Calculated properties

Compound & Case & Functional & Remark & Thermochemical onset at 0 K [eV] \\
\hline
the gas-phase ion-pair formation e⁻ + Ru(cod)(CO)2 → Ru(cod)(CO)⁻ + CO⁺ + e⁻ & cod: 1,5-cyclooctadiene & r²SCAN-D4//ωB97X-D3(BJ) & not checked against measurements & 14.91 \\